Calculations on ZnNi₂O₃ (P3̄m1, No. 164) with r2SCAN+U yield a net spin moment of 0.0 μB/atom.
With DFT-PBE, we obtain for fcc vanadium dihydride a net spin moment of 0.0 μB/atom.
Calculations on Sr₄Ni₂Ti₂O₁₁ (P4/mmm, No. 123) with DFT (r2SCAN) yield a net spin moment of 0.0 μB/atom.
Calculations on RbNbCl₃ (P6̄m2, No. 187) with r2SCAN+rVV10 yield a net spin moment of 0.0 μB/atom.
With DFT (r2SCAN), we obtain for ThOF2 (Pm) a net spin moment of 0.0 μB/atom.
Calculations on TlAgSe (P63/mmc) with DFT (r2SCAN) yield a net spin moment of 0.0 μB/atom.
With rev-vdW-DF2, we obtain for InOH (Pmn21) a net spin moment of 0.0 μB/atom.
With r2SCANh, we obtain for Mg3Cd2O5 (C2/m) a net spin moment of 0.0 μB/atom.
With r2SCAN+rVV10, we obtain for RbK₂LuBr₆ (Pc, No. 7) a net spin moment of 0.0 μB/atom.
With DFT (r2SCAN), we obtain for Cu₃O₄ (Imma, No. 74) a net spin moment of 0.0 μB/atom.
Calculations on TlScTe2 (R-3m) with r2SCAN+rVV10 yield a net spin moment of 0.0 μB/atom.
With r2SCAN+D4, we obtain for H-form tetraphosphorus decaoxide a net spin moment of 0.0 μB/atom.
Calculations on FeCo2Ni (Fm-3m) with DFT (r2SCAN) yield a net spin moment of 1.8 μB/atom.
With r2SCAN+rVV10, we obtain for silver selenide (Cmc2₁, No. 36) a net spin moment of 0.0 μB/atom.
With DFT (r2SCAN), we obtain for ordered CoAs₀.₂₅P₀.₇₅ (Pm, No. 6) a net spin moment of 0.2 μB/atom.
With DFT-PBE, we obtain for CePtSi (P6̄m2, No. 187) a net spin moment of 0.0 μB/atom.
Calculations on lithium carbonate (C2, No. 5) with r2SCAN+rVV10 yield a net spin moment of 0.0 μB/atom.
With DFT (r2SCAN), we obtain for RbNaTa2O6 (R3m) a net spin moment of 0.0 μB/atom.
Calculations on LaAcTi₂O₆ (Imm2, No. 44) with DFT (r2SCAN) (remark: the magnetic order is undecided) yield a net spin moment of 0.2 μB/atom.
Calculations on Rb₂CoCl₆ (Fm3̄m, No. 225) with r2SCAN+U+rVV10 (remark: the magnetic order is undecided) yield a net spin moment of 0.1 μB/atom.
With r2SCAN+rVV10, we obtain for CaBi₂I₄ (P2₁/m, No. 11) a net spin moment of 0.0 μB/atom.
With r2SCANh, we obtain for Na₂BeSiO₄ (I4̄, No. 82) a net spin moment of 0.0 μB/atom.
Calculations on CsGaS₂-mC16 (C2/c, No. 15) with DFT-PBE yield a net spin moment of 0.0 μB/atom.
With DFT (r2SCAN), we obtain for BaCrMnAs₂ (Cccm, No. 66) a net spin moment of 0.0 μB/atom.